compound & symmetry & method & electron effective mass m* [mₑ] \\
\hline
K1 S1 Sb1 Te1 & P2$_{1}$/m, monoclinic & PBEsol & 0.18 \\